Calculated properties

| crystal | space group | case | functional | specific Sharvin conductance, (001) plane [×10¹⁵ S/m²] | specific Sharvin conductance, (110) plane [×10¹⁵ S/m²] | specific Sharvin conductance, (111) plane [×10¹⁵ S/m²] |
|---|---|---|---|---|---|---|
| TaBe₂ | Fd-3m, no. 227 | r2SCAN-relaxed structure | DFT (PBEsol) | 0.453 | 0.469 | 0.484 |